Formula & Space group & Method & Calculated energy band gap [eV] \\
\hline
Ca2ZnGa4Al3 & P-4m2, no. 115 & r2SCAN & 0.00 \\